According to optB88-vdW, a (101) film of CaCl2 (about 14 Å thick, with I for the outermost Cl) has an ionization potential of 6.47 eV.